First-principles data

Q: What does PBEsol give for HfLu (space group P-6m2) (remark: without LO-TO splitting)?
A: The highest-frequency Γ mode without LO–TO splitting is 123 cm⁻¹.

Task: estimate the SevenNet-l3i5 (machine-learned potential) result for Mn3Ni3BiP2 (space group P-6).
Answer: volume 13.4 Å³/atom

Q: What does SevenNet-l3i5 (machine-learned potential) give for Sn2Ge5Se7 (space group C2/m) (-1% uniaxial deformation along [001])?
A: The volume is 24.3 Å³/atom.

Q: What does LDA give for CdInAlO4 (space group Imma) (+1.5% (001) biaxial strain)?
A: The calculated E_g (direct) is 1.175 eV.

Q: What does r²SCAN+D3(BJ) give for Sb2Te3 (space group R-3m) (-2% biaxial strain in the (0001) plane)?
A: The calculated energy gap is 0.36 eV.
When unstrained Sb2Te3 (R-3m) is measured, the band gap is 0.3 eV (300 K).

Task: estimate the r²SCAN result for SmMn2Si2 (space group I4/mmm) (-2% (001) biaxial strain).
Answer: magnetic moment 1.98 μB/atom

Q: What does HSE06@PBE give for AlGe2TaO6 (space group P4/mmm) (10 GPa)?
A: The calculated E_g (direct) is 2.338 eV.

Task: estimate the LDA result for YScO3 (yttrium scandate) (space group P2/m) (+1% (001) biaxial strain, out-of-plane dimension fixed).
Answer: calculated E_g (direct) 3.784 eV

Task: estimate the PBE result for ScTaIr6B (space group F-43m).
Answer: mass density 17.77 g/cc, average nearest-neighbor distance 2.248 Å, length of lattice vector a 8.038 Å and ⟨d⟩ from the Ta site to its 12 NNs 2.843 Å

Task: estimate the PBE result for W4Se3Te5 (space group Pm) (remark: doubtful).
Answer: harmonic mean of the directional hole effective masses 1.063 m0

Q: What does r²SCAN give for C14 ScRu2 (+2.25% (10-10) biaxial strain, out-of-plane dimension fixed)?
A: The electronic DOS in a window of about ±0.4 eV centered on the Fermi energy is 0.997 states/eV per atom, the E(ε) − E(0) is 20.17 meV/atom and the mean in-plane stress σ_∥ (positive = tensile) is 8.744 GPa.

Q: What does PBE give for Fe4Co5Ni (space group Cmmm)?
A: The electronic DOS in a window of about ±0.2 eV centered on the Fermi energy is 0.928 states/eV per atom, the spin polarisation near the Fermi level is -62.58 % and the highest spin magnetic moment among all atomic sites is 2.588 Bohr magnetons.

Q: What does PBEsol give for rock-salt SnSb (space group Fm-3m) (remark: without LO-TO splitting)?
A: The highest-frequency Γ mode without LO–TO splitting is 87 cm⁻¹.

Task: estimate the PBE result for CdTe (cadmium telluride).
Answer: calculated energy gap 0.58 eV
In experiments on it, the band gap is 1.45 eV (298 K).

Q: What does r²SCAN give for NiVS4 (space group P-6m2)?
A: The magnetic moment is 0.11 μB/atom.

Q: What does LDA give for cubic perovskite cesium magnesium fluoride?
A: The calculated E_g (direct) is 7.085 eV.

Task: estimate the r²SCAN result for BaAl4 (space group I4/mmm) (1 GPa).
Answer: volume 23.1 Å³/atom

Task: estimate the LDA result for PbSrTi2O6 (space group Fm-3m) (on the lattice of BaSrTi2O6).
Answer: shear modulus (VRH average) 106.0 GPa, Hill Young's modulus E_H 266.1 GPa, elastic tensor component C11 321.6 GPa, elastic tensor component C12 110.9 GPa and elastic tensor component C44 106.5 GPa

Q: What does PBE+D3(BJ) give for NbW3S5Se3 (space group Pm) (+0.75% (001) biaxial strain)?
A: The length of lattice vector a is 5.642 Å, the cell parameter along the b axis is 3.258 Å, the cell parameter along the c axis is 12.27 Å, the mass density is 7.672 g/cc, the average nearest-neighbor distance is 2.452 Å and the shortest Nb–neighbor distance in the first coordination shell is 2.444 Å.

Q: What does r²SCAN give for L12 Ni3Pt?
A: The elastic tensor component C44 is 109.8 GPa, the highest spin magnetic moment among all atomic sites is 0.826 Bohr magnetons, the Voigt-Reuss-Hill Poisson ratio ν_VRH is 0.319, the longitudinal wave speed c_L in a polycrystal is 5.203 km/s, the polycrystalline transverse sound velocity is 2.684 km/s and the elastic Debye temperature θ_D is 391.9 K.

Q: What does PBEsol give for ordered Li2Si0.5Ge0.5O3 (space group Cm) (+1.2% uniaxial deformation along [001])?
A: The longest center-to-vertex distance in the Si coordination polyhedron is 1.701 Å and the avg. transverse strain ε_T is -0.306 %.

Q: What does PET-MAD-S 1.6 (machine-learned potential) give for SrHfN2 (space group P4/nmm) (20 GPa)?
A: The volume is 14.7 Å³/atom.

Task: estimate the PET-MAD-S 1.6+D3(BJ) (machine-learned potential) result for B1 lithium hydride (uniaxially strained by +2% along [111], zero transverse strain).
Answer: E(ε) − E(0) 1.003 meV/atom and uniaxial stress (tension positive) 2.123 GPa

Task: estimate the GFN1-xTB (tight binding) result for willemite-II silicon nitride (10 GPa).
Answer: calculated energy gap 4.73 eV
Measurements on Si3N4 (amorphous) at ambient pressure find a band gap of 5.0 eV (298 K).

Q: What does PBE give for ZrSiC2 (space group P6_3mc)?
A: The formation energy per atom is -0.04 eV/atom.

Q: What does HSE06@PBE give for MgZnSn2O6 (space group R3) (+3.6% biaxial strain in the (0001) plane, other dimensions held)?
A: The calculated energy gap is 3.19 eV.

Q: What does r²SCAN+rVV10 give for AuTlTe2 (space group I-4m2) (with the lattice vectors of AgTlTe2) (remark: doubtful)?
A: The electronic DOS in a window of about ±0.2 eV centered on the Fermi energy is 0.410 states/eV per atom.

Q: What does PBE give for Al3As2P (space group P3m1)?
A: The static dielectric constant κ is 11.2.

Q: What does SevenNet-l3i5 (machine-learned potential) give for CoAl3 (space group Pm-3m) (uniaxially strained by +2.4% along [111], zero transverse strain)?
A: The E(ε) − E(0) is 4.447 meV/atom and the uniaxial stress (tension positive) is 4.240 GPa.

Q: What does PBEsol give for GaAlAsSb (space group R3m) (+2% biaxial strain in the (10-10) plane) (remark: doubtful: the gap is so narrow that the bands may be crossed or inverted)?
A: The calculated E_g (direct) is 0.126 eV.

Task: estimate the r²SCAN result for GeAl (space group Cmmm) (remark: doubtful: it includes the strain energy of another functional's geometry).
Answer: formation energy per atom 0.32 eV/atom

Task: estimate the PBEsol result for Cs2AgInBr3Cl3 (space group Cmmm) (remark: doubtful).
Answer: shear modulus (VRH average) 10.96 GPa, Hill Young's modulus E_H 28.69 GPa, Voigt-Reuss-Hill Poisson ratio ν_VRH 0.309, longitudinal wave speed c_L in a polycrystal 2.974 km/s, polycrystalline transverse sound velocity 1.564 km/s and elastic Debye temperature θ_D 165.8 K